| Formula | System | Functional | Remark | Lowest min.-spin W d-level centroid in the CB, E − E_VBM [eV] | Bottom edge of the lowest W d level (minority spin) in the CB relative to the VBM [eV] | top of the lowest W d level in the minority-spin channel of the conduction band above the valence band maximum [eV] | Occupancy of the lowest-energy minority-spin W d-like state in the CB [%] | W site-projected fraction of the lowest minority-channel W d-like CB state [%] |
|---|---|---|---|---|---|---|---|---|
| orthorhombic Pmc2₁ MgZnO2 with W at 2.6×10²¹ cm⁻³ on 12.5% of Mg sites | ordered alloy, periodic array of neutral dopants, at the undoped r2SCAN lattice, no spin-orbit coupling | HSE06 on r2SCAN geometries | not checked against measurements; the host is distorted throughout the cell | 6.18 | 4.96 | 7.10 | 0.0 | 54 |